DFT results

DFT-r2SCAN gives KNaPdF6 (P312) an electron mass (in the ab plane) of 25 m_e and an electron mass (along c) of 16 m_e. DFT-r2SCAN gives CaMoO3(SeO3) (P-1) an electron mass (along b) of 0.74 m_e and an electron mass (at 8° from [10−1]) of 30 m_e. DFT-r2SCAN gives CsLi2(OH)3 (P21/m, monoclinic) an electron mass (at 31° from the normal to the ab plane) of 0.48 m_e, an electron mass (along b) of 0.53 m_e and an electron mass (at 31° from a) of 0.56 m_e. r2SCAN+rVV10 gives BeSb2 (C2/c, monoclinic) an electron mass (at 10° from [101]) of 0.27 m_e, an electron mass (at 5° from [10−1]) of 0.42 m_e and an electron mass (along b) of 0.45 m_e. r2SCAN+rVV10 predicts that C8H10Li4O13 (C2221) has an electron mass (along b) of 3.3 m_e, an electron mass (along c) of 3.6 m_e and an electron mass (along a) of 5.8 m_e. DFT-r2SCAN predicts that Ba3Pb2(BO3)3Cl (C2221, orthorhombic) has an electron mass (along b) of 1.2 m_e, an electron mass (along c) of 3.1 m_e and an electron mass (along a) of 6.0 m_e. r2SCAN+U predicts that CaLaFeSnO6 (Pc, monoclinic) has an electron mass (at 4° from the normal to the ab plane) of 41 m_e. r2SCAN+U gives CaMn2HfO6 (R3, rhombohedral) an electron mass (in the ab plane) of 2.2 m_e and an electron mass (along c) of 1.9 m_e.